First-principles data

crystal & case & functional & remark & result \\
\hline
amorphous Al2O3 with 7.2 F per nm² & reaction Al* + 3 F* + 3 HI(g) → Al vacancy + AlI3(g) + 3 HF(g) at a top Al atom (originally bonded to 2 O and 2 F), 1.11 nm² cell & RPBE//r2SCAN+rVV10 & r2SCAN+rVV10 missed its lab check on which materials etch; one patch of a glass that a learned potential made; the surface is metastable, as it has a lower form & overall reaction energy per atom removed 2.58 eV \\
amorphous InGaZnO_x (In/Ga/Zn molar ratio 1/3/2) & In atom (bonded to 5 O; 3.94 Å from the defect) at an O vacancy (charge 0; the missing O was bonded to 3 Ga; nearest metals Ga at 1.4 Å, Ga at 1.6 Å, Ga at 3.3 Å, Zn at 3.3 Å and Zn at 3.3 Å) & HSE06 on r2SCAN geometries & such values missed their lab check, which had only other elements; a learned potential made the glass & ¹¹⁵In nuclear quadrupole coupling constant (C_Q) -232 MHz \\
bare monoclinic ZrO2(-111) & C atom (in C3H9Si; bonded to 3 H and Si; one of 3 alike) of reacted SiMe3(NHSiMe3) (split into C3H9Si (on O) and C3H10NSi (on Zr)), coverage 0.75 per nm² & r2SCAN ΔSCF on r2SCAN+rVV10 geometries & not checked against measurements; other products may be lower & core-level C 1s binding-energy shift (relative to C bonded to 3 H and Si in gaseous SiMe3(NHSiMe3)) -0.27 eV; initial-state part of the C 1s shift (relative to C bonded to 3 H and Si in gaseous SiMe3(NHSiMe3)) 0.68 eV; final-state (screening) part of the C 1s shift (relative to C bonded to 3 H and Si in gaseous SiMe3(NHSiMe3)) -0.95 eV \\
the gas-phase reaction In(NMe2)3 + NH3 → In(NH2)(NMe2)2 + HNMe2 & - & transition-state theory on PBE0-D3(BJ) & not checked against measurements; the saddle lies below the separated products; the reactants first form a complex; the barrier from the reactants' complex may be much higher & log10 of the pseudo-first-order rate coefficient (s⁻¹) at 200 °C under 100 Pa of the co-reactant 5.2; log10 of the pseudo-first-order rate coefficient (s⁻¹) at 300 °C under 100 Pa of the co-reactant 4.7; log10 of the pseudo-first-order rate coefficient (s⁻¹) at 400 °C under 100 Pa of the co-reactant 4.4 \\
interstitial H near the interface of amorphous SiO2 on amorphous InGaZnO4 & 0.6 Å into the amorphous SiO2 from interface 2, bonded to 1 O at charge +1, bonded to 1 Si at charge -1, Fermi level at the VBM of amorphous InGaZnO4, against H2 molecules & DFT-HSE06 & one site in one model; not checked against measurements & formation energy (q = +1) -3.08 eV \\
wurtzite Ga₀.₇₅Sc₀.₂₅N with 12.5% Gd on the cation sublattice & fully relaxed, single Ga₃₀Sc₁₂Gd₆N₄₈ SQS & r2SCAN+rVV10 & not checked against measurements & electromechanical coupling coefficient k_t² 14.0 % \\
Zn-site-doped ZnO (P63mc, [Ta]/([Ta]+[Zn]) = 2.78%, N_Ta = 1.2×10²¹ cm⁻³) & periodically repeated neutral impurity with 3m point symmetry, at the pure host's r2SCAN lattice constants & DFT-r2SCAN & not checked against measurements & mean NN distance dNN of Ta 1.926 Å; shortest Ta nearest-neighbor distance 1.886 Å; maximum nearest-neighbor (NN) distance d_max of Ta 2.014 Å; deviation of the tantalum position from the ideal site 0.08 Å; mean nearest-neighbour distance at the substitution site in the pristine host 1.973 Å; average linear lattice strain if the cell were allowed to relax 0.629 % \\
aqueous cleavage of the Si-Ge bond of Si(OSiH3)3-GeH3 (a cluster model of SiGe under its native oxide) by water & neat H₂O, associative path, 3 added explicit H₂O & PBE0-D3(BJ)/SMD//B3LYP-D4 & this method missed its lab check; the change with temperature is unreliable; ωB97M-V's barriers for Ge and SiGe are far above those from measured etch rates & per-bond log10 TST rate (rate in s⁻¹) in water alone at T = 80 °C -2.6; per-bond log10 TST rate (rate in s⁻¹) in water alone at T = 160 °C -1.3 \\